Sn₆Se₂Te₃S (space group C2) by DFT-HSE06 (remark: doubtful: the cell isn't fully relaxed) => mixing energy relative to Sn₃SeTe₂ and Sn₃SeS₂ in the Immm structure 3.542 meV/atom